DFT results

## RbCr3O5 (P21/m), (001) surface
PET-MAD, on structures that it relaxed and DFT didn't results
remark: on (001), next to Cr
dissociative adsorption barrier of gas-phase H2 (MLIP, on MLIP-relaxed structures): 1.67 eV
dissociation barrier of adsorbed H2 (MLIP, on MLIP-relaxed structures): 1.77 eV
MLIP transition-state energy for H2 dissociation on MLIP-relaxed structures: 1.67 eV
machine-learned force field (MLFF) energy of side-by-side H2 dissociation products at MLFF-optimized geometries: 0.67 eV

## TlCdClF2 (P4mm)
r2SCAN+rVV10 results
E_form: -1.95 eV/atom

## Mn5As3 (Imm2, #44)
r²SCAN results
remark: the magnetic order is undecided
maximum local magnetic moment: 3.97 μB
magnetic polarization J: 0.33 T
absolute value of the spin polarization at EF: 27 %
min(E_non-FM) − EFM: -291 meV per magnetic atom

## Ba4Hf4O11(O2) (Immm)
DD-RSH-CAM with spin-orbit coupling results
calculated band-gap energy: 6.14 eV

## Ta2O5 (I-4), (100) surface
r²SCAN results
surface energy σ: 1.09 J m-2

## Cs2Bi2Ta2WO12 (C2/m)
r2SCAN+rVV10 results
V/N: 16.8 Å^3/atom

## CuIn2PS2 (I-4m2)
HSE06 with spin-orbit coupling results
calculated band-gap energy: 0.98 eV

## ScPtAs(3 3 1) slab (F-43m, #216)
r²SCAN results
surface energy σ: 1.54 J m-2